Relaxed structures from a DFT study of these cases:
- the etch step (*Ge)2GeF2 + Br2(g) → (*Ge)GeBrF2 + *GeBr (Br2 breaking the Ge-Ge back bond; once the site has reacted with 1 F2) on Ge(100)-(2×1), with one F on each dimer atom
- the etch step Br2(g) → Br (on a further Ge and a further Ge) + Br (on the site's own Ge), with the surface's Ge-Ge parted, and Ge-F formed (the first reaction of Br2 near the Ge-Ge back bond of (*Ge)2GeF2; once the site has reacted with 1 F2) on Ge(100)-(2×1), with one F on each dimer atom

They can include metastable forms, forms that only their symmetry keeps from distorting, and reference structures, such as a clean host or a free molecule. Many lattices were held, and may come from another functional. Learned potentials proposed many of the starting structures, and made any amorphous part.

A slab (10 F, 56 Ge and 16 H atoms), relaxed in r2SCAN+rVV10 with the first 32 atoms held:
82
Lattice="11.3135 0 0 0 11.3135 0 0 0 27.5" pbc="T T F"
H 3.677 0.849 6.007
H 9.331 0.846 6
H 4.808 1.98 6.007
H 10.467 1.982 6
H 0.846 3.674 6
H 6.505 3.677 6.007
H 1.982 4.811 6
H 7.637 4.808 6.007
H 3.674 6.503 6
H 9.334 6.505 6.007
H 4.811 7.639 6
H 10.465 7.637 6.007
H 0.849 9.334 6.007
H 6.503 9.331 6
H 1.98 10.465 6.007
H 7.639 10.467 6
Ge 2.828 0 6.937
Ge 8.485 0 6.937
Ge 0 2.828 6.937
Ge 5.657 2.828 6.937
Ge 2.828 5.657 6.937
Ge 8.485 5.657 6.937
Ge 0 8.485 6.937
Ge 5.657 8.485 6.937
Ge 1.414 1.414 8.352
Ge 7.071 1.414 8.352
Ge 4.243 4.243 8.352
Ge 9.899 4.243 8.352
Ge 1.414 7.071 8.352
Ge 7.071 7.071 8.352
Ge 4.243 9.899 8.352
Ge 9.899 9.899 8.352
Ge 11.293 0.02 9.769
Ge 2.827 2.839 9.763
Ge 8.511 2.804 9.766
Ge 0.007 5.64 9.754
Ge 5.636 5.678 9.763
Ge 2.841 8.471 9.764
Ge 8.476 8.487 9.768
Ge 5.675 11.306 9.755
Ge 4.268 1.424 11.135
Ge 7.077 4.243 11.104
Ge 9.893 7.048 11.136
Ge 1.41 9.898 11.118
Ge 1.404 4.234 11.204
Ge 4.242 7.079 11.244
Ge 7.083 9.912 11.209
Ge 9.901 1.417 11.267
Ge 2.841 0.003 12.492
Ge 5.693 2.856 12.53
Ge 8.465 5.624 12.534
Ge 11.311 8.473 12.503
Ge 0.018 2.849 12.695
Ge 2.79 5.653 12.657
Ge 5.667 8.527 12.657
Ge 8.473 11.294 12.698
Ge 1.47 1.359 14.022
Ge 4.22 4.173 13.984
Ge 1.369 7.118 14.037
Ge 7.152 7.104 13.986
Ge 4.197 9.948 14.028
Ge 9.968 9.851 14.035
Ge 6.998 1.429 14.051
Ge 9.883 4.317 14.058
Ge 5.756 5.567 15.224
Ge 5.116 0.511 15.298
F 9.92 1.39 15.259
Ge 3.337 2.298 15.28
Ge 10.807 6.196 15.308
Ge 9.026 7.983 15.293
Ge 2.317 9.004 15.259
Ge 0.541 10.789 15.268
Ge 8.655 2.656 15.356
F 6.904 4.42 15.944
F 4.999 6.321 16.582
F 5.566 0.075 16.918
F 2.912 2.793 16.89
F 11.238 5.738 16.927
F 8.52 8.408 16.9
F 2.742 8.583 16.89
F 0.227 11.117 16.942
F 8.562 2.743 17.066

A slab (2 Br, 10 F, 56 Ge and 16 H atoms), relaxed in r2SCAN+rVV10 with the first 32 atoms held:
84
Lattice="11.3135 0 0 0 11.3135 0 0 0 27.5" pbc="T T F"
H 3.677 0.849 6.007
H 9.331 0.846 6
H 4.808 1.98 6.007
H 10.467 1.982 6
H 0.846 3.674 6
H 6.505 3.677 6.007
H 1.982 4.811 6
H 7.637 4.808 6.007
H 3.674 6.503 6
H 9.334 6.505 6.007
H 4.811 7.639 6
H 10.465 7.637 6.007
H 0.849 9.334 6.007
H 6.503 9.331 6
H 1.98 10.465 6.007
H 7.639 10.467 6
Ge 2.828 0 6.937
Ge 8.485 0 6.937
Ge 0 2.828 6.937
Ge 5.657 2.828 6.937
Ge 2.828 5.657 6.937
Ge 8.485 5.657 6.937
Ge 0 8.485 6.937
Ge 5.657 8.485 6.937
Ge 1.414 1.414 8.352
Ge 7.071 1.414 8.352
Ge 4.243 4.243 8.352
Ge 9.899 4.243 8.352
Ge 1.414 7.071 8.352
Ge 7.071 7.071 8.352
Ge 4.243 9.899 8.352
Ge 9.899 9.899 8.352
Ge 11.293 0.021 9.768
Ge 2.823 2.837 9.764
Ge 8.509 2.814 9.769
Ge 11.305 5.646 9.755
Ge 5.639 5.68 9.765
Ge 2.853 8.47 9.761
Ge 8.474 8.487 9.771
Ge 5.676 11.295 9.753
Ge 4.266 1.407 11.123
Ge 7.085 4.262 11.117
Ge 1.425 9.902 11.103
Ge 1.385 4.233 11.192
Ge 9.883 7.049 11.155
Ge 4.255 7.082 11.248
Ge 7.079 9.905 11.217
Ge 9.893 1.414 11.259
Ge 2.839 -0.001 12.5
Ge 5.706 2.828 12.495
Ge 0.029 8.468 12.482
Ge 2.785 5.649 12.616
Ge 8.432 5.664 12.587
Ge 0.007 2.841 12.687
Ge 5.68 8.521 12.697
Ge 8.472 11.292 12.693
Ge 4.214 4.147 13.886
Ge 1.446 1.348 14.02
Ge 9.878 4.319 14.048
Ge 1.403 7.115 14.023
Ge 9.98 9.839 13.988
Ge 4.188 9.94 14.047
Ge 6.991 1.423 14.052
Ge 7.135 7.126 14.118
Ge 3.311 2.328 15.236
Ge 5.622 5.571 15.208
Ge 5.074 0.541 15.271
F 9.899 1.405 15.319
Ge 10.85 6.178 15.277
Ge 9.117 7.993 15.312
Ge 2.304 9.003 15.28
Ge 0.521 10.779 15.264
Ge 8.639 2.667 15.358
F 6.596 4.414 16.12
F 4.466 6.357 16.246
F 2.925 2.848 16.849
F 5.462 0.171 16.941
F 11.273 5.726 16.9
F 2.67 8.623 16.934
F 9.072 8.578 16.948
F 0.211 11.123 16.935
F 8.483 2.817 17.062
Br 6.057 8.947 17.663
Br 6.813 6.867 18.274

A slab (2 Br, 10 F, 56 Ge and 16 H atoms), relaxed in r2SCAN+rVV10 with the first 32 atoms held:
84
Lattice="11.3135 0 0 0 11.3135 0 0 0 27.5" pbc="T T F"
H 3.677 0.849 6.007
H 9.331 0.846 6
H 4.808 1.98 6.007
H 10.467 1.982 6
H 0.846 3.674 6
H 6.505 3.677 6.007
H 1.982 4.811 6
H 7.637 4.808 6.007
H 3.674 6.503 6
H 9.334 6.505 6.007
H 4.811 7.639 6
H 10.465 7.637 6.007
H 0.849 9.334 6.007
H 6.503 9.331 6
H 1.98 10.465 6.007
H 7.639 10.467 6
Ge 2.828 0 6.937
Ge 8.485 0 6.937
Ge 0 2.828 6.937
Ge 5.657 2.828 6.937
Ge 2.828 5.657 6.937
Ge 8.485 5.657 6.937
Ge 0 8.485 6.937
Ge 5.657 8.485 6.937
Ge 1.414 1.414 8.352
Ge 7.071 1.414 8.352
Ge 4.243 4.243 8.352
Ge 9.899 4.243 8.352
Ge 1.414 7.071 8.352
Ge 7.071 7.071 8.352
Ge 4.243 9.899 8.352
Ge 9.899 9.899 8.352
Ge 11.291 5.653 9.736
Ge 5.67 -0.001 9.801
Ge 11.293 0.027 9.763
Ge 2.842 2.826 9.761
Ge 8.506 2.806 9.766
Ge 5.65 5.673 9.765
Ge 2.861 8.463 9.755
Ge 8.46 8.492 9.766
Ge 1.356 4.205 11.127
Ge 7.098 4.259 11.124
Ge 9.877 7.064 11.135
Ge 1.442 9.915 11.079
Ge 4.298 1.488 11.212
Ge 4.248 7.056 11.242
Ge 9.88 1.409 11.254
Ge 7.054 9.856 11.26
Ge 11.309 8.518 12.436
Ge 2.697 5.653 12.531
Ge 2.878 11.297 12.489
Ge 8.507 5.599 12.569
Ge 0.027 2.825 12.663
Ge 5.732 2.976 12.66
Ge 8.438 11.308 12.685
Ge 5.659 8.426 12.766
Ge 1.37 7.163 13.929
Ge 1.46 1.311 13.976
Ge 3.993 4.217 14.003
Ge 9.983 9.893 13.963
Ge 7.029 1.46 14.111
Ge 9.972 4.325 14.069
Ge 7.213 7.004 14.104
Ge 4.212 9.938 14.063
F 10.012 1.341 15.055
Ge 9.132 8.032 15.232
Ge 2.293 9.007 15.228
Ge 0.53 10.778 15.247
Ge 5.109 0.535 15.308
Ge 3.271 2.256 15.269
Ge 10.884 6.244 15.272
Ge 8.795 2.618 15.367
Br 4.005 5.973 15.671
Ge 6.787 5.802 16.245
F 8.512 5.561 16.616
F 2.699 8.512 16.85
F 8.669 8.534 16.831
F 2.795 2.706 16.878
Br 6.147 3.645 16.889
F 0.138 5.825 16.856
F 0.177 11.137 16.906
F 5.513 0.178 16.962
F 8.997 2.613 17.073
F 6.336 6.847 17.532

A slab (2 Br, 10 F, 56 Ge and 16 H atoms), relaxed in r2SCAN+rVV10 with the first 32 atoms held:
84
Lattice="11.3135 0 0 0 11.3135 0 0 0 27.5" pbc="T T F"
H 3.677 0.849 6.007
H 9.331 0.846 6
H 4.808 1.98 6.007
H 10.467 1.982 6
H 0.846 3.674 6
H 6.505 3.677 6.007
H 1.982 4.811 6
H 7.637 4.808 6.007
H 3.674 6.503 6
H 9.334 6.505 6.007
H 4.811 7.639 6
H 10.465 7.637 6.007
H 0.849 9.334 6.007
H 6.503 9.331 6
H 1.98 10.465 6.007
H 7.639 10.467 6
Ge 2.828 0 6.937
Ge 8.485 0 6.937
Ge 0 2.828 6.937
Ge 5.657 2.828 6.937
Ge 2.828 5.657 6.937
Ge 8.485 5.657 6.937
Ge 0 8.485 6.937
Ge 5.657 8.485 6.937
Ge 1.414 1.414 8.352
Ge 7.071 1.414 8.352
Ge 4.243 4.243 8.352
Ge 9.899 4.243 8.352
Ge 1.414 7.071 8.352
Ge 7.071 7.071 8.352
Ge 4.243 9.899 8.352
Ge 9.899 9.899 8.352
Ge 11.293 0.021 9.772
Ge 2.819 2.839 9.765
Ge 8.511 2.813 9.769
Ge 11.303 5.647 9.755
Ge 5.64 5.679 9.764
Ge 2.852 8.472 9.762
Ge 8.473 8.488 9.77
Ge 5.673 11.296 9.751
Ge 4.261 1.407 11.122
Ge 7.086 4.26 11.115
Ge 1.422 9.9 11.109
Ge 1.384 4.236 11.195
Ge 4.251 7.081 11.248
Ge 9.88 7.051 11.154
Ge 7.073 9.903 11.216
Ge 9.892 1.415 11.264
Ge 2.833 0.003 12.505
Ge 5.705 2.827 12.49
Ge 0.021 8.468 12.488
Ge 2.781 5.651 12.621
Ge 8.434 5.662 12.585
Ge 0.004 2.847 12.691
Ge 5.674 8.522 12.697
Ge 8.469 11.288 12.692
Ge 4.216 4.147 13.885
Ge 1.441 1.351 14.03
Ge 6.989 1.421 14.049
Ge 1.394 7.113 14.028
Ge 9.976 9.84 13.995
Ge 4.183 9.941 14.048
Ge 9.877 4.323 14.058
Ge 7.136 7.125 14.109
Ge 3.312 2.332 15.24
Ge 5.626 5.572 15.204
Ge 5.071 0.541 15.27
F 9.892 1.398 15.315
Ge 10.842 6.183 15.296
Ge 9.105 7.995 15.318
Ge 2.301 9 15.28
Ge 0.519 10.777 15.271
Ge 8.636 2.665 15.358
F 6.601 4.425 16.125
F 4.478 6.371 16.24
F 5.459 0.17 16.939
F 2.949 2.851 16.859
F 11.269 5.731 16.919
F 2.667 8.608 16.931
F 0.214 11.119 16.944
F 9.02 8.58 16.952
F 8.492 2.818 17.063
Br 6.013 8.942 17.72
Br 6.765 6.87 18.359

A slab (2 Br, 10 F, 56 Ge and 16 H atoms), relaxed in r2SCAN+rVV10 with the first 32 atoms held:
84
Lattice="11.3135 0 0 0 11.3135 0 0 0 27.5" pbc="T T F"
H 3.677 0.849 6.007
H 9.331 0.846 6
H 4.808 1.98 6.007
H 10.467 1.982 6
H 0.846 3.674 6
H 6.505 3.677 6.007
H 1.982 4.811 6
H 7.637 4.808 6.007
H 3.674 6.503 6
H 9.334 6.505 6.007
H 4.811 7.639 6
H 10.465 7.637 6.007
H 0.849 9.334 6.007
H 6.503 9.331 6
H 1.98 10.465 6.007
H 7.639 10.467 6
Ge 2.828 0 6.937
Ge 8.485 0 6.937
Ge 0 2.828 6.937
Ge 5.657 2.828 6.937
Ge 2.828 5.657 6.937
Ge 8.485 5.657 6.937
Ge 0 8.485 6.937
Ge 5.657 8.485 6.937
Ge 1.414 1.414 8.352
Ge 7.071 1.414 8.352
Ge 4.243 4.243 8.352
Ge 9.899 4.243 8.352
Ge 1.414 7.071 8.352
Ge 7.071 7.071 8.352
Ge 4.243 9.899 8.352
Ge 9.899 9.899 8.352
Ge 11.309 0.018 9.797
Ge 2.818 2.843 9.756
Ge 8.508 2.802 9.772
Ge 0.002 5.646 9.755
Ge 5.64 5.671 9.753
Ge 2.843 8.477 9.772
Ge 8.466 8.493 9.751
Ge 5.664 11.312 9.754
Ge 4.287 1.466 11.13
Ge 7.081 4.258 11.104
Ge 9.879 7.065 11.119
Ge 1.405 4.233 11.195
Ge 4.22 7.044 11.226
Ge 1.457 9.913 11.178
Ge 7.049 9.888 11.191
Ge 9.883 1.403 11.283
Ge 5.673 2.908 12.531
Ge 8.483 5.627 12.526
Ge 11.283 8.491 12.496
Ge 2.922 0.072 12.572
Ge 5.708 8.423 12.633
Ge 0.029 2.843 12.679
Ge 2.772 5.642 12.663
Ge 8.429 11.252 12.686
Ge 4.041 9.648 13.946
Ge 7.023 1.483 13.972
Ge 4.238 4.237 14.014
Ge 9.904 4.306 14.011
Ge 7.139 7.007 14.026
Ge 1.278 7.064 13.999
Ge 9.909 9.837 14.036
Ge 1.437 1.347 14.051
F 9.853 1.442 15.216
F 4.293 7.075 15.212
Ge 3.181 2.469 15.318
Ge 8.57 2.784 15.29
F 7.045 4.157 15.305
Ge 10.755 6.17 15.305
Ge 8.987 7.962 15.289
Ge 2.121 8.929 15.269
Ge 0.44 10.808 15.283
Ge 5.574 5.738 15.37
Ge 5.303 1.171 15.675
Br 5.295 10.107 16.154
F 2.666 3.048 16.874
F 11.257 5.738 16.912
F 8.48 8.438 16.888
F 2.574 8.589 16.911
F 8.584 2.873 17.004
F 0.165 11.142 16.96
F 5.918 1.712 17.2
Br 5.665 5.682 17.637

A slab (2 Br, 10 F, 56 Ge and 16 H atoms), relaxed in r2SCAN+rVV10 with the first 32 atoms held:
84
Lattice="11.3135 0 0 0 11.3135 0 0 0 27.5" pbc="T T F"
H 3.677 0.849 6.007
H 9.331 0.846 6
H 4.808 1.98 6.007
H 10.467 1.982 6
H 0.846 3.674 6
H 6.505 3.677 6.007
H 1.982 4.811 6
H 7.637 4.808 6.007
H 3.674 6.503 6
H 9.334 6.505 6.007
H 4.811 7.639 6
H 10.465 7.637 6.007
H 0.849 9.334 6.007
H 6.503 9.331 6
H 1.98 10.465 6.007
H 7.639 10.467 6
Ge 2.828 0 6.937
Ge 8.485 0 6.937
Ge 0 2.828 6.937
Ge 5.657 2.828 6.937
Ge 2.828 5.657 6.937
Ge 8.485 5.657 6.937
Ge 0 8.485 6.937
Ge 5.657 8.485 6.937
Ge 1.414 1.414 8.352
Ge 7.071 1.414 8.352
Ge 4.243 4.243 8.352
Ge 9.899 4.243 8.352
Ge 1.414 7.071 8.352
Ge 7.071 7.071 8.352
Ge 4.243 9.899 8.352
Ge 9.899 9.899 8.352
Ge 11.292 0.026 9.77
Ge 2.82 2.841 9.767
Ge 8.51 2.806 9.769
Ge 0.004 5.642 9.754
Ge 5.638 5.68 9.765
Ge 2.845 8.472 9.765
Ge 8.473 8.487 9.766
Ge 5.673 11.304 9.755
Ge 4.262 1.418 11.13
Ge 7.077 4.246 11.109
Ge 9.891 7.048 11.137
Ge 1.417 9.907 11.11
Ge 1.392 4.233 11.208
Ge 4.246 7.078 11.249
Ge 7.081 9.909 11.209
Ge 9.9 1.419 11.272
Ge 2.841 0.002 12.504
Ge 5.686 2.849 12.518
Ge 8.464 5.629 12.545
Ge 0.001 8.483 12.484
Ge 2.785 5.65 12.645
Ge 0.013 2.851 12.713
Ge 5.674 8.525 12.673
Ge 8.471 11.292 12.693
Ge 1.469 1.358 14.035
Ge 6.989 1.427 14.035
Ge 4.211 4.164 13.961
Ge 1.375 7.133 14.01
Ge 7.162 7.101 14.012
Ge 9.968 9.848 14.019
Ge 4.197 9.947 14.045
Ge 9.881 4.331 14.081
F 9.914 1.405 15.248
Ge 5.723 5.569 15.211
Ge 5.118 0.516 15.305
Ge 3.337 2.304 15.287
Ge 10.837 6.212 15.308
Ge 9.031 8.005 15.319
Ge 2.307 9.004 15.267
Ge 0.528 10.788 15.267
Ge 8.632 2.655 15.352
F 6.808 4.403 15.989
F 4.841 6.368 16.471
F 5.579 0.086 16.924
F 2.911 2.815 16.893
F 0.164 5.694 16.856
F 2.7 8.567 16.903
F 8.488 8.601 16.858
F 0.199 11.11 16.94
F 8.481 2.671 17.061
Br 9.142 5.748 18.283
Br 6.989 6.134 18.956

A slab (2 Br, 10 F, 56 Ge and 16 H atoms), relaxed in r2SCAN+rVV10 with the first 32 atoms held:
84
Lattice="11.3135 0 0 0 11.3135 0 0 0 27.5" pbc="T T F"
H 3.677 0.849 6.007
H 9.331 0.846 6
H 4.808 1.98 6.007
H 10.467 1.982 6
H 0.846 3.674 6
H 6.505 3.677 6.007
H 1.982 4.811 6
H 7.637 4.808 6.007
H 3.674 6.503 6
H 9.334 6.505 6.007
H 4.811 7.639 6
H 10.465 7.637 6.007
H 0.849 9.334 6.007
H 6.503 9.331 6
H 1.98 10.465 6.007
H 7.639 10.467 6
Ge 2.828 0 6.937
Ge 8.485 0 6.937
Ge 0 2.828 6.937
Ge 5.657 2.828 6.937
Ge 2.828 5.657 6.937
Ge 8.485 5.657 6.937
Ge 0 8.485 6.937
Ge 5.657 8.485 6.937
Ge 1.414 1.414 8.352
Ge 7.071 1.414 8.352
Ge 4.243 4.243 8.352
Ge 9.899 4.243 8.352
Ge 1.414 7.071 8.352
Ge 7.071 7.071 8.352
Ge 4.243 9.899 8.352
Ge 9.899 9.899 8.352
Ge 5.667 0.009 9.756
Ge 11.292 0.021 9.769
Ge 2.824 2.841 9.771
Ge 8.5 2.804 9.769
Ge 0.018 5.639 9.753
Ge 5.634 5.675 9.765
Ge 2.842 8.461 9.762
Ge 8.476 8.491 9.765
Ge 7.053 4.229 11.115
Ge 9.907 7.049 11.124
Ge 1.411 9.889 11.106
Ge 4.262 1.433 11.154
Ge 1.41 4.239 11.221
Ge 4.232 7.06 11.248
Ge 7.08 9.929 11.192
Ge 9.9 1.422 11.26
Ge 8.486 5.607 12.495
Ge 0.002 8.473 12.504
Ge 2.843 11.288 12.483
Ge 5.652 2.88 12.582
Ge 5.665 8.53 12.617
Ge 0.021 2.844 12.696
Ge 2.796 5.635 12.701
Ge 8.474 11.305 12.686
Ge 7.171 7.103 13.885
Ge 1.475 1.338 13.992
Ge 6.991 1.43 14.042
Ge 4.195 9.909 14.021
Ge 9.967 9.868 14.022
Ge 4.195 4.177 14.117
Ge 9.884 4.318 14.058
Ge 1.373 7.122 14.054
Ge 5.747 5.693 15.204
Ge 8.988 8.003 15.238
Ge 5.134 0.461 15.275
F 9.903 1.41 15.324
Ge 3.326 2.197 15.313
Ge 10.771 6.236 15.275
Ge 2.308 9.011 15.282
Ge 0.534 10.796 15.265
Ge 8.637 2.666 15.358
F 6.908 4.734 16.125
F 4.946 6.848 16.233
F 8.46 8.392 16.849
F 5.593 0.05 16.9
F 11.149 5.845 16.943
F 2.695 8.648 16.934
F 0.193 11.107 16.937
F 2.749 2.233 16.953
F 8.466 2.809 17.061
Br 2.379 5.244 17.658
Br 4.462 4.499 18.272

A slab (2 Br, 10 F, 56 Ge and 16 H atoms), relaxed in r2SCAN+rVV10 with the first 32 atoms held:
84
Lattice="11.3135 0 0 0 11.3135 0 0 0 27.5" pbc="T T F"
H 3.677 0.849 6.007
H 9.331 0.846 6
H 4.808 1.98 6.007
H 10.467 1.982 6
H 0.846 3.674 6
H 6.505 3.677 6.007
H 1.982 4.811 6
H 7.637 4.808 6.007
H 3.674 6.503 6
H 9.334 6.505 6.007
H 4.811 7.639 6
H 10.465 7.637 6.007
H 0.849 9.334 6.007
H 6.503 9.331 6
H 1.98 10.465 6.007
H 7.639 10.467 6
Ge 2.828 0 6.937
Ge 8.485 0 6.937
Ge 0 2.828 6.937
Ge 5.657 2.828 6.937
Ge 2.828 5.657 6.937
Ge 8.485 5.657 6.937
Ge 0 8.485 6.937
Ge 5.657 8.485 6.937
Ge 1.414 1.414 8.352
Ge 7.071 1.414 8.352
Ge 4.243 4.243 8.352
Ge 9.899 4.243 8.352
Ge 1.414 7.071 8.352
Ge 7.071 7.071 8.352
Ge 4.243 9.899 8.352
Ge 9.899 9.899 8.352
Ge 11.297 0.021 9.773
Ge 2.827 2.835 9.762
Ge 8.506 2.809 9.766
Ge 11.31 5.645 9.754
Ge 5.638 5.686 9.764
Ge 2.848 8.476 9.765
Ge 8.47 8.487 9.768
Ge 5.674 11.297 9.758
Ge 4.269 1.416 11.134
Ge 7.079 4.258 11.102
Ge 9.878 7.046 11.145
Ge 1.427 9.906 11.125
Ge 1.396 4.232 11.188
Ge 4.26 7.101 11.25
Ge 7.071 9.898 11.222
Ge 9.887 1.407 11.258
Ge 2.852 0.009 12.526
Ge 5.696 2.858 12.505
Ge 11.308 8.482 12.486
Ge 8.438 5.643 12.561
Ge 2.786 5.673 12.607
Ge 0.008 2.84 12.667
Ge 5.668 8.537 12.725
Ge 8.455 11.288 12.695
Ge 4.196 4.184 13.912
Ge 1.431 1.354 14.017
Ge 6.992 1.443 14.038
Ge 9.89 4.306 14.025
Ge 1.388 7.131 13.996
Ge 9.948 9.837 14.024
Ge 7.145 7.104 14.086
Ge 4.2 9.975 14.13
F 9.919 1.37 15.225
Ge 3.27 2.368 15.235
Ge 5.734 5.489 15.233
Ge 5.082 0.652 15.327
Ge 8.665 2.654 15.333
Ge 10.863 6.161 15.258
Ge 9.102 7.944 15.312
Ge 2.266 9.01 15.28
Ge 0.495 10.796 15.273
F 6.922 4.285 15.8
F 4.971 5.922 16.72
Br 5.756 8.952 16.714
F 2.865 2.883 16.844
F 11.303 5.695 16.873
F 2.568 8.516 16.92
F 0.187 11.131 16.946
F 5.495 0.64 17.018
F 8.61 2.745 17.045
F 8.86 8.349 16.985
Br 6.177 8.152 18.831

A slab (2 Br, 10 F, 56 Ge and 16 H atoms), relaxed in r2SCAN+rVV10 with the first 32 atoms held:
84
Lattice="11.3135 0 0 0 11.3135 0 0 0 27.5" pbc="T T F"
H 3.677 0.849 6.007
H 9.331 0.846 6
H 4.808 1.98 6.007
H 10.467 1.982 6
H 0.846 3.674 6
H 6.505 3.677 6.007
H 1.982 4.811 6
H 7.637 4.808 6.007
H 3.674 6.503 6
H 9.334 6.505 6.007
H 4.811 7.639 6
H 10.465 7.637 6.007
H 0.849 9.334 6.007
H 6.503 9.331 6
H 1.98 10.465 6.007
H 7.639 10.467 6
Ge 2.828 0 6.937
Ge 8.485 0 6.937
Ge 0 2.828 6.937
Ge 5.657 2.828 6.937
Ge 2.828 5.657 6.937
Ge 8.485 5.657 6.937
Ge 0 8.485 6.937
Ge 5.657 8.485 6.937
Ge 1.414 1.414 8.352
Ge 7.071 1.414 8.352
Ge 4.243 4.243 8.352
Ge 9.899 4.243 8.352
Ge 1.414 7.071 8.352
Ge 7.071 7.071 8.352
Ge 4.243 9.899 8.352
Ge 9.899 9.899 8.352
Ge 11.292 0.021 9.767
Ge 2.823 2.838 9.764
Ge 8.509 2.814 9.77
Ge 11.305 5.646 9.755
Ge 5.639 5.679 9.765
Ge 2.854 8.47 9.761
Ge 8.474 8.487 9.771
Ge 5.675 11.295 9.752
Ge 4.266 1.408 11.122
Ge 7.085 4.262 11.118
Ge 1.425 9.901 11.101
Ge 1.385 4.233 11.193
Ge 9.882 7.05 11.155
Ge 4.254 7.081 11.248
Ge 7.078 9.904 11.217
Ge 9.893 1.414 11.259
Ge 2.838 0 12.497
Ge 5.707 2.827 12.496
Ge 0.03 8.468 12.481
Ge 2.784 5.648 12.618
Ge 8.431 5.666 12.589
Ge 0.006 2.842 12.687
Ge 5.679 8.52 12.696
Ge 8.471 11.29 12.692
Ge 4.213 4.144 13.887
Ge 1.446 1.348 14.019
Ge 9.877 4.319 14.049
Ge 1.401 7.115 14.023
Ge 9.98 9.837 13.985
Ge 4.186 9.94 14.042
Ge 6.993 1.421 14.053
Ge 7.132 7.127 14.121
Ge 3.313 2.324 15.237
Ge 5.628 5.562 15.209
Ge 5.076 0.535 15.269
F 9.902 1.404 15.316
Ge 10.847 6.178 15.278
Ge 9.116 7.994 15.312
Ge 2.303 9.005 15.278
Ge 0.519 10.779 15.262
Ge 8.639 2.665 15.359
F 6.62 4.396 16.091
F 4.489 6.322 16.283
F 2.925 2.845 16.849
F 5.462 0.146 16.936
F 11.272 5.731 16.902
F 2.678 8.624 16.929
F 9.085 8.592 16.944
F 0.211 11.124 16.933
F 8.488 2.81 17.064
Br 6.071 8.909 17.65
Br 6.864 6.846 18.271

A slab (2 Br, 10 F, 56 Ge and 16 H atoms), relaxed in r2SCAN+rVV10 with the first 32 atoms held:
84
Lattice="11.3135 0 0 0 11.3135 0 0 0 27.5" pbc="T T F"
H 3.677 0.849 6.007
H 9.331 0.846 6
H 4.808 1.98 6.007
H 10.467 1.982 6
H 0.846 3.674 6
H 6.505 3.677 6.007
H 1.982 4.811 6
H 7.637 4.808 6.007
H 3.674 6.503 6
H 9.334 6.505 6.007
H 4.811 7.639 6
H 10.465 7.637 6.007
H 0.849 9.334 6.007
H 6.503 9.331 6
H 1.98 10.465 6.007
H 7.639 10.467 6
Ge 2.828 0 6.937
Ge 8.485 0 6.937
Ge 0 2.828 6.937
Ge 5.657 2.828 6.937
Ge 2.828 5.657 6.937
Ge 8.485 5.657 6.937
Ge 0 8.485 6.937
Ge 5.657 8.485 6.937
Ge 1.414 1.414 8.352
Ge 7.071 1.414 8.352
Ge 4.243 4.243 8.352
Ge 9.899 4.243 8.352
Ge 1.414 7.071 8.352
Ge 7.071 7.071 8.352
Ge 4.243 9.899 8.352
Ge 9.899 9.899 8.352
Ge 0.016 5.64 9.741
Ge 11.294 0.023 9.765
Ge 2.838 2.833 9.766
Ge 8.502 2.806 9.757
Ge 5.631 5.68 9.765
Ge 2.846 8.465 9.763
Ge 8.466 8.495 9.761
Ge 5.668 11.311 9.795
Ge 7.086 4.259 11.1
Ge 9.928 7.084 11.096
Ge 1.431 9.913 11.101
Ge 9.885 1.417 11.246
Ge 4.281 1.472 11.194
Ge 1.402 4.224 11.186
Ge 4.205 7.037 11.257
Ge 7.051 9.852 11.254
Ge 8.541 5.624 12.459
Ge 0.006 8.512 12.485
Ge 2.851 11.312 12.503
Ge 5.725 2.937 12.607
Ge 0.022 2.836 12.668
Ge 2.738 5.636 12.672
Ge 5.603 8.441 12.731
Ge 8.447 11.306 12.672
Ge 7.291 7.086 13.941
Ge 1.41 1.305 14.006
Ge 9.926 4.334 14.019
Ge 1.342 7.141 14.032
Ge 9.981 9.924 13.993
Ge 6.996 1.431 14.055
Ge 4.126 4.148 14.052
Ge 4.171 9.926 14.063
Ge 3.272 2.205 15.226
Ge 9.084 8.069 15.228
Ge 5.111 0.491 15.297
Ge 8.658 2.696 15.296
Ge 10.785 6.236 15.3
Ge 2.283 9.002 15.288
Ge 0.523 10.776 15.287
F 9.899 1.446 15.489
F 4.454 7.187 15.537
Br 7.027 5.483 15.725
Ge 4.124 5.533 16.084
F 2.359 5.662 16.084
F 2.909 2.758 16.845
F 8.494 8.483 16.812
F 5.555 0.099 16.931
F 8.273 3.001 16.953
F 11.032 5.786 16.956
F 2.603 8.645 16.959
F 0.189 11.108 16.957
Br 4.601 5.319 18.28
